PET-OMat-S (machine-learned potential) predicts that zinc blende SiGe has a total energy with respect to the P4322-ordered phase of 6.342 meV/atom.